We ran DFT-LDA on tungsten carbide in P6_3/mmc (lattice fixed to that of WN) and found that its theoretical energy gap is 0.0 eV. As measured, unstrained WC (P-6m2) has a band gap of 0 eV (a metal, no gap).
We ran GGA-PBEsol on Y2Sc2BiTe3 in Cmmm and found that its theoretical energy gap is 0.0 eV.
When Al2Ga2N3As in P3m1 (-1.2% axial strain in the [0001] direction) is calculated with OFR2, the theoretical energy gap is 0.0 eV.
We ran HSE06 hybrid DFT on BaVMnP2 in I-4m2 (remark: doubtful) and found that its theoretical energy gap is 0.0 eV.
When Pd10InHgSe2 in I4/mmm (+2% biaxial strain in the (001) plane) is calculated with GGA-PBEsol, the theoretical energy gap is 0.0 eV.
When Rh8Co in I4/mmm is calculated with LDA (VWN), the theoretical energy gap is 0.0 eV.
We ran HSE06 hybrid DFT on Ca2Au2AsSb in P3m1 (+1% biaxial strain in the (0001) plane) and found that its theoretical energy gap is 0.0 eV.
We ran r2SCAN-L on SnPd2Te3Se3 in P3m1 and found that its theoretical energy gap is 0.0 eV.
We ran SCAN+rVV10 on C13H10N4Te5 in C2 and found that its theoretical energy gap is 1.4 eV.
We ran WC on PtCu5Al4 in P3m1 (biaxial ε∥ = -2.4%, (0001) plane) and found that its theoretical energy gap is 0.0 eV.
We ran evGW0@r2SCAN on C14H8Se2 in P2_1/c (lattice fixed to that of C14H8S2) and found that its theoretical energy gap is 4.1 eV.
We ran r2SCAN meta-GGA on Hf2ZrTiSi4 in Pm (-3% axial strain in the [100] direction) and found that its theoretical energy gap is 0.0 eV.
We ran GGA-PBEsol on Co2Ni2AlSn in Pmc2_1 and found that its theoretical energy gap is 0.0 eV.
When Ni3Ag6InSb in Cm (+1% uniaxial strain along [010], other dimensions held) is calculated with HSE06 hybrid DFT, the theoretical energy gap is 0.0 eV.
When Y2RuNiGe4 in Amm2 is calculated with HISS, the theoretical energy gap is 0.0 eV.
When MgSnCl6 in P312 is calculated with mTASK, the theoretical energy gap is 3.5 eV.